DFT results

r2SCAN meta-GGA predicts that Pt$_{5}$MoSi in P4/mmm, tetragonal has a site magnetic moment (max.) of 1.17 Bohr magnetons, a magnetization of 0.18 T, an absolute spin polarisation at the Fermi level of 46 % and an energy gain of the FM state over the most stable alternative spin configuration of 9 meV per magnetic atom.

HSE06 hybrid DFT gives Al$_{3}$VO$_{12}$H$_{12}$ in P1, triclinic a computed smallest direct gap of 3.48 eV.

rev-vdW-DF2 predicts that PtBa$_{3}$I$_{4}$ in P$\bar{3}$m1, trigonal has a formation energy of -1.47 eV per atom.

r2SCAN meta-GGA gives CuRhTi$_{3}$ in I4mm, tetragonal a net spin moment of 0.00 μB/atom.